Computed values

Y$_{5}$InSe$_{4}$ (No. 87)
functional: MS-B86bl
density of states within about 0.2 eV of the Fermi level: 0.350 states/eV per atom

Y$_{2}$RhCoC (No. 123), Rh$_{Co}$ (q = 0), vs. pure elements, 30 atoms/cell
functional: MS1
remark: doubtful: it includes the strain energy of another functional's geometry
defect formation energy: -0.27 eV

Rb2SiH5F (I4mm), neutral F vacancy, 36-atom cell
functional: SOGGA
computed widest gap near the Fermi level: 1.727 eV
computed gap between filled and empty levels: 0.485 eV

wolframite-type MgMoO$_{4}$, (010) slab, film 17.1 angstroms in thickness
functional: r2SCAN+D3(BJ)-ATM
surface energy: 0.72 J/m²

YAlSi$_{2}$ (No. 164)
functional: GGA-PBEsol
remark: without LO-TO splitting
top optical phonon: 396 cm⁻¹

Rh (No. 225), (001) slab, film 5.7 angstroms in thickness
functional: GGA-PBEsol
work function: 5.04 eV
lab value: Rh (Fm-3m): work function 4.72 eV (thermionic)

TaRu$_{3}$Co$_{2}$Al$_{4}$ (No. 38)
functional: r²SCAN
remark: doubtful
largest spin moment on one atom: 0.476 μB

LaPtBi (No. 186), V$_{Pt}$ (q = 0), supercell size: 54 atoms
functional: HSE
remark: doubtful
density of states within about 0.4 eV of the Fermi level: 0.273 states/eV per atom